Computed values

Within PBE0-D3(BJ)//ωB97X-D3(BJ), gas-phase silyl group transfer between TiBr4 and SiH2Cl2 producing Ti(SiHCl2)Br3 and HBr (remark: not checked against measurements) is found to have a 298 K reaction enthalpy of 150.9 kJ mol⁻¹.
Within r²SCAN-D4//PBE0-D3(BJ), the gas-phase reaction WF6 → WF5 + F is found to have a ΔH_298K of reaction of 525.3 kJ mol⁻¹.